Σ37 (750)[001] symmetric tilt grain boundary in fcc Rh; r²SCAN; radius of the largest interstitial hole, to the nearest nucleus 2.13 Å
a fault with a vector of about [0.44 -0.38 0.5], which began as the Ni-rich antiphase boundary on (2 1 0) with displacement vector 1/2[1 -1 1] in CsCl-type NiAl; r²SCAN (remark: it slid to another displacement vector as it relaxed); radius of the largest interstitial hole, to the nearest nucleus 1.65 Å
(332)[1-10] symmetrical tilt grain boundary in the β phase of tin; r²SCAN (remark: r2SCAN puts another bulk phase lower); radius of the largest interstitial hole, to the nearest nucleus 2.63 Å
Σ13 (320)[001] symmetric tilt grain boundary in L12 Al3Sc; r²SCAN (remark: a lower structure may exist); radius of the largest interstitial hole, to the nearest nucleus 2.33 Å
Σ21 (111) twist grain boundary in fluorite CoSi2; r²SCAN (remark: may include another fault beside the boundary; a lower structure may exist); radius of the largest interstitial hole, to the nearest nucleus 2.29 Å
the (11-28)[1-100] symmetric tilt grain boundary in hcp Ru; r²SCAN; radius of the largest interstitial hole, to the nearest nucleus 2.11 Å
(401)[010] symmetrical tilt grain boundary in TiO2 with the rutile structure; r²SCAN (remark: may depend on the cell's size; a lower structure may exist; the boundary is a wide layer); radius of the largest interstitial hole, to the nearest nucleus 2.37 Å
Σ73 (981)[-111] symmetric tilt grain boundary in bcc Mo; r²SCAN; radius of the largest interstitial hole, to the nearest nucleus 2.01 Å